monoclinic ZrHfO<sub>4</sub> (space group No. 7) (-0.8% biaxial strain in the (001) plane) was studied in DFT-r2SCAN, where its maximum first-shell Zr–neighbour separation r<sub>max</sub> equals 2.248 Å and its strain perpendicular to the (001) plane equals 0.542 %. SnSi2Ge3 (space group P3m1) (-1% uniaxial strain along [1-100]) was studied in revPBE, where its DOS near E<sub>F</sub> (about ±0.2 eV) equals 0.012 states/eV per atom. Within DFT-PBEsol, Fe2AsBr (space group R-3m) (on the lattice of Fe2PBr) is found to have an average nearest-neighbor distance of 2.347 Å and an average of the 6 shortest interatomic distances from the As site of 2.227 Å. orthorhombic GeSi<sub>3</sub>O<sub>8</sub> (space group No. 71) (at 4 GPa) was studied in DFT-PBEsol, where its unit-cell edge length a equals 5.448 Å, its lattice parameter b equals 5.958 Å, its c equals 6.004 Å, its D<sub>calc</sub> equals 4.855 g/cc, its average nearest-neighbor distance equals 1.774 Å and its shortest O–neighbor distance in the first coordination shell equals 1.757 Å. An atomically thin sheet of CoF<sub>2</sub> was studied in DFT-HSE06, where its calculated energy gap equals 5.07 eV. Li4Co3Sn5O16 (space group Cm) was studied in PBE+U, where its unit-cell edge length a equals 10.64 Å, its lattice parameter b equals 6.156 Å, its c equals 9.851 Å and its cell angle beta (conventional cell) equals 90.40 deg. monoclinic CrNaO<sub>2</sub> (space group No. 12) (-4.5% biaxial strain in the (001) plane) was studied in DFT (LDA), where its total magnetic moment per atom equals 0.00 μB/atom. TaMo3CN (space group Cm) (+2.25% biaxial strain in the (001) plane) was studied in DFT-r2SCAN, where its maximum first-shell C–neighbour separation r<sub>max</sub> equals 2.184 Å and its strain perpendicular to the (001) plane equals -2.655 %. ZrTiO4 (space group P21212) (-1.5% biaxial strain in the (010) plane) was studied in PET-OMat-S (machine-learned potential), where its strain-induced change in total energy equals 5.217 meV atom⁻¹ and its avg. in-plane stress (+ = tension) equals -4.951 GPa. Within GW (G₀W₀@PBEsol), tetragonal Ca<sub>2</sub>Li<sub>2</sub>AsSb (space group No. 99) is found to have a calculated smallest valence-to-conduction band gap at the same k-point of 1.764 eV. cubic IrSi<sub>2</sub> (space group No. 225) (-2.4% uniaxial strain along [001]) was studied in DFT-r2SCAN, where its atomic volume equals 15.2 Å³ per atom. tetragonal RhO<sub>2</sub> (space group No. 141) was studied in DFT-PBE, where its atomic volume equals 12.3 Å³ per atom. GaAlBN3 (space group Cm) (at 8 GPa) was studied in rev-vdW-DF2 (remark: doubtful), where its directionally averaged hole effective mass (harmonic mean) equals 0.876 mₑ. Within DFT-PBEsol, trigonal Ge<sub>5</sub>Sn (space group No. 156) is found to have a calculated energy gap of 0.00 eV. Within DFT-PBE, orthorhombic Ni<sub>5</sub>Co<sub>4</sub>Fe<sub>2</sub>Mn (space group No. 25) (+1.6% biaxial strain in the (001) plane) is found to have a DOS near E<sub>F</sub> (about ±0.4 eV) of 1.017 states/eV per atom, a DOS spin polarization near E<sub>F</sub> of -39.34 %, a maximum local spin moment of 3.103 Bohr magnetons, a strain-induced change in total energy of 3.625 meV atom⁻¹ and an avg. in-plane stress (+ = tension) of 3.142 GPa. trigonal Al<sub>3</sub>B<sub>5</sub>Sb<sub>8</sub> (space group No. 156) was studied in r2SCAN+D3(BJ), where its D<sub>calc</sub> equals 5.475 g/cc, its average nearest-neighbor distance equals 2.257 Å, its unit-cell edge length a equals 3.720 Å, its c equals 28.06 Å and its mean distance between the Sb site and its first-shell neighbors equals 2.486 Å. Ti3Nb2CN4 (space group R3m) was studied in DFT-PBEsol, where its atomic volume equals 9.9 Å³ per atom. Within DFT-PBEsol, orthorhombic NiCoFe<sub>3</sub> (space group No. 42) (-1.2% biaxial strain in the (100) plane) is found to have a total magnetic moment per atom of 1.96 μB/atom. Within DFT-PBEsol, rhombohedral InScO<sub>3</sub> (space group No. 155) is found to have an atomic volume of 12.2 Å³ per atom. Within DFT-PBEsol, LaSO (space group Cmce) (+1.5% uniaxial strain along [100]) is found to have a maximum first-shell La–neighbour separation r<sub>max</sub> of 2.402 Å and a mean strain normal to the load axis of -0.373 %. InTaS2Se2 (space group Pm) (+1% biaxial strain in the (100) plane, other dimensions held) was studied in PBE+D3(BJ), where its lowest optical-branch frequency at the BZ center (negative for an imaginary mode) equals -83.00 cm^-1. Within DFT-PBEsol, Cd3Al2SnO8 (space group Cm) (remark: doubtful) is found to have a directionally averaged hole effective mass (harmonic mean) of 4.300 mₑ. hexagonal CuLi<sub>2</sub>NaS<sub>2</sub> (space group No. 187) was studied in PET-OMat-S (machine-learned potential), where its atomic volume equals 15.7 Å³ per atom. Within DFT-PBE, TaNbC2 (space group R-3m) is found to have a unit-cell edge length a of 3.166 Å, a c of 15.53 Å, a D<sub>calc</sub> of 11.01 g/cc and an average nearest-neighbor distance of 2.235 Å.